short-circuited W(110)/ZrO$_2$(001)/W(110) capacitor with a polar Pca2_1 film, 8 cation planes thick, bcc W strained to fit the film, abrupt single-domain model, polarization counted from cubic fluorite, with 1/2 N added for each outermost cation at its top interface
functional: r2SCAN+rVV10
remark: not checked against measurements
interface-averaged electron Schottky barrier in the up-polarized state minus that in the down-polarized state: -0.19 eV
energy difference between polarization states (up minus down): 0.01 J/m²
bias V$_{TE}$ on the top electrode for degenerate ±P states (linear approximation): -0.01 V

monoclinic HfO2 (space group P21/c), Nb on Hf's site next to Sn on Hf's site, charge 0, spin 1/2, about C1 symmetry, nucleus: O with 1 Nb at 1.98 Å, 1 Hf at 2.09 Å and 1 Sn at 2.12 Å, 1.98 Å from the atom with the most spin
functional: DD-PBE0 on HSE06 geometries
remark: the sign means little, as η is near 1
eQV_zz/h at the ¹⁷O nucleus: -1.41 MHz